Simulation summary

Formula & Symmetry & Functional & Result \\
\hline
PaAuRbSe3 & Cmcm & r2SCAN+rVV10 & nearest-neighbour bond length d(Au–Se) 2.57 Å; nearest-neighbour bond length d(Pa–Se) 2.89 Å; nearest-neighbour bond length d(Rb–Se) 3.42 Å \\
Sn6Pd6Ca5 & Im-3m & DFT (r2SCAN) & nearest-neighbour bond length d(Pd–Sn) 2.73 Å; nearest-neighbour bond length d(Ca–Sn) 3.13 Å; nearest-neighbour bond length d(Ca–Pd) 3.25 Å \\
CsRuP2O8 & R-3 & DFT (r2SCAN) & nearest-neighbour bond length d(P–O) 1.48 Å; nearest-neighbour bond length d(Ru–O) 1.93 Å; nearest-neighbour bond length d(Cs–O) 3.13 Å \\
Sc3Mn3Se8 & R-3m & DFT (r2SCAN) & nearest-neighbour bond length d(Mn–Se) 2.50 Å; nearest-neighbour bond length d(Sc–Se) 2.69 Å \\